| formula | space group | theory | result |
|---|---|---|---|
| trigonal Al2Au2MgSc | P-3m1, #164 | r2SCAN | zz component of the Au electric-field-gradient tensor in its principal axis system 30.3 ×10²¹ V/m²; gold electric field gradient (EFG) asymmetry parameter 0.00; magnitude of e²qQ/h at the Au site 401 MHz; highest zero-field quadrupole resonance frequency of the Au nuclei 201 MHz |
| Rb2K2HgAs2 | R-3m | r²SCAN+rVV10 | zz component of the Hg electric-field-gradient tensor in its principal axis system -69.5 ×10²¹ V/m²; mercury electric field gradient (EFG) asymmetry parameter 0.00; magnitude of e²qQ/h at the Hg site 651 MHz; highest zero-field quadrupole resonance frequency of the Hg nuclei 325 MHz |
| CaRhIrSi2 | I-4m2 | r2SCAN | zz component of the Ir electric-field-gradient tensor in its principal axis system 3.45 ×10²¹ V/m²; iridium electric field gradient (EFG) asymmetry parameter 0.00 |
| orthorhombic Al4PdIrSc2 | Amm2, #38 | r2SCAN | zz component of the Ir electric-field-gradient tensor in its principal axis system -8.20 ×10²¹ V/m²; iridium electric field gradient (EFG) asymmetry parameter 0.80; magnitude of e²qQ/h at the Ir site 162 MHz; highest zero-field quadrupole resonance frequency of the Ir nuclei 89.2 MHz |
| monoclinic Pb2OsO6H | Cm, #8 | r2SCAN | zz component of the Os electric-field-gradient tensor in its principal axis system 27.7 ×10²¹ V/m²; osmium electric field gradient (EFG) asymmetry parameter 0.95; magnitude of e²qQ/h at the Os site 577 MHz; highest zero-field quadrupole resonance frequency of the Os nuclei 329 MHz |
| hexagonal Zn3Au2NiZr3 | P-62m, #189 | r2SCAN | zz component of the Au electric-field-gradient tensor in its principal axis system 24.2 ×10²¹ V/m²; gold electric field gradient (EFG) asymmetry parameter 0.00; magnitude of e²qQ/h at the Au site 320 MHz; highest zero-field quadrupole resonance frequency of the Au nuclei 160 MHz |
| cubic Au4SrTe | F-43m, #216 | r2SCAN | zz component of the Au electric-field-gradient tensor in its principal axis system -27.6 ×10²¹ V/m²; gold electric field gradient (EFG) asymmetry parameter 0.00; magnitude of e²qQ/h at the Au site 365 MHz; highest zero-field quadrupole resonance frequency of the Au nuclei 183 MHz |
| rhombohedral Au2IrSc4 | R-3m, #166 | r2SCAN | zz component of the Ir electric-field-gradient tensor in its principal axis system 2.53 ×10²¹ V/m²; iridium electric field gradient (EFG) asymmetry parameter 0.00; magnitude of e²qQ/h at the Ir site 49.9 MHz; highest zero-field quadrupole resonance frequency of the Ir nuclei 24.9 MHz; zz component of the Au electric-field-gradient tensor in its principal axis system -1.39 ×10²¹ V/m²; gold electric field gradient (EFG) asymmetry parameter 0.00 |
| MgHgTe2 | P-4m2 | r²SCAN+rVV10 | zz component of the Hg electric-field-gradient tensor in its principal axis system -0.73 ×10²¹ V/m²; mercury electric field gradient (EFG) asymmetry parameter 0.00 |
| monoclinic Ga6IrNi5 | C2/m, #12 | r2SCAN | zz component of the Ir electric-field-gradient tensor in its principal axis system 1.09 ×10²¹ V/m²; iridium electric field gradient (EFG) asymmetry parameter 0.34; magnitude of e²qQ/h at the Ir site 21.5 MHz; highest zero-field quadrupole resonance frequency of the Ir nuclei 10.9 MHz |
| tetragonal Al4OsAcSi2 | P4/mmm, #123 | r2SCAN | zz component of the Os electric-field-gradient tensor in its principal axis system -3.75 ×10²¹ V/m²; osmium electric field gradient (EFG) asymmetry parameter 0.00; magnitude of e²qQ/h at the Os site 78.0 MHz; highest zero-field quadrupole resonance frequency of the Os nuclei 39.0 MHz |
| orthorhombic Ga2AuAg5 | Immm, #71 | r2SCAN | zz component of the Au electric-field-gradient tensor in its principal axis system -11.5 ×10²¹ V/m²; gold electric field gradient (EFG) asymmetry parameter 0.26; magnitude of e²qQ/h at the Au site 152 MHz; highest zero-field quadrupole resonance frequency of the Au nuclei 76.7 MHz |
| tetragonal GaIr2Mn2Ti2Ge | P-4m2, #115 | r2SCAN | zz component of the Ir electric-field-gradient tensor in its principal axis system -6.39 ×10²¹ V/m²; iridium electric field gradient (EFG) asymmetry parameter 0.60 |
| orthorhombic IrMg4Ca | Pmma, #51 | r2SCAN | zz component of the Ir electric-field-gradient tensor in its principal axis system -7.54 ×10²¹ V/m²; iridium electric field gradient (EFG) asymmetry parameter 0.16 |
| tetragonal IrCaSi | P4/nmm, #129 | r2SCAN | zz component of the Ir electric-field-gradient tensor in its principal axis system 7.12 ×10²¹ V/m²; iridium electric field gradient (EFG) asymmetry parameter 0.00 |
| BaFeIrAs2 | I-4m2 | r2SCAN | zz component of the Ir electric-field-gradient tensor in its principal axis system 8.08 ×10²¹ V/m²; iridium electric field gradient (EFG) asymmetry parameter 0.07; magnitude of e²qQ/h at the Ir site 160 MHz; highest zero-field quadrupole resonance frequency of the Ir nuclei 79.8 MHz |
| Np2MnIr3 | R-3m | r2SCAN | zz component of the Ir electric-field-gradient tensor in its principal axis system -23.1 ×10²¹ V/m²; iridium electric field gradient (EFG) asymmetry parameter 0.47 |
| rhombohedral GaIr3La2 | R-3m, #166 | r2SCAN | zz component of the Ir electric-field-gradient tensor in its principal axis system 26.8 ×10²¹ V/m²; iridium electric field gradient (EFG) asymmetry parameter 0.66 |
| La11Ag9Au4 | Cmmm | r2SCAN | zz component of the Au electric-field-gradient tensor in its principal axis system 18.3 ×10²¹ V/m²; gold electric field gradient (EFG) asymmetry parameter 0.32; magnitude of e²qQ/h at the Au site 242 MHz; highest zero-field quadrupole resonance frequency of the Au nuclei 123 MHz |
| orthorhombic AuGdBaTe3 | Cmcm, #63 | r²SCAN+rVV10 | zz component of the Au electric-field-gradient tensor in its principal axis system -4.84 ×10²¹ V/m²; gold electric field gradient (EFG) asymmetry parameter 0.95; magnitude of e²qQ/h at the Au site 64.0 MHz; highest zero-field quadrupole resonance frequency of the Au nuclei 36.5 MHz |
| trigonal Zn2AuSc3 | P-3m1, #164 | r2SCAN | zz component of the Au electric-field-gradient tensor in its principal axis system 4.26 ×10²¹ V/m²; gold electric field gradient (EFG) asymmetry parameter 0.00; magnitude of e²qQ/h at the Au site 56.4 MHz; highest zero-field quadrupole resonance frequency of the Au nuclei 28.2 MHz; zinc electric field gradient (EFG) asymmetry parameter 0.00; magnitude of e²qQ/h at the Zn site 0.121 MHz |
| tetragonal Cu3Pt12Fe | P4/mmm, #123 | r2SCAN | zz component of the Fe electric-field-gradient tensor in its principal axis system -0.03 ×10²¹ V/m² |
| Ag2AuSbTe4 | P2/m | r²SCAN+rVV10 | zz component of the Au electric-field-gradient tensor in its principal axis system -24.1 ×10²¹ V/m²; gold electric field gradient (EFG) asymmetry parameter 0.05; magnitude of e²qQ/h at the Au site 319 MHz; highest zero-field quadrupole resonance frequency of the Au nuclei 160 MHz |
| orthorhombic Zn5PtHf6 | Immm, #71 | r2SCAN | zz component of the Pt electric-field-gradient tensor in its principal axis system 2.15 ×10²¹ V/m²; platinum electric field gradient (EFG) asymmetry parameter 0.15 |